PET-OMAD-S (machine-learned potential) gives Hf2 Ir1 O8 V1 [Cmm2] a V/N of 11.2 Å³ per atom.

DFT-r2SCAN gives LiTaS3 [R3c] (remark: doubtful) an ε∞ (isotropic average) of 11.70 and an isotropically averaged refractive index n(λ → ∞) of 3.420.

PET-OMAD-S (machine-learned potential) predicts that M'-type lutetium tantalate has a bulk modulus B0 of 123 GPa.

DFT-r2SCAN predicts that As1 I5 Sn4 [C2/m] has an average electron effective mass of 0.17 m0.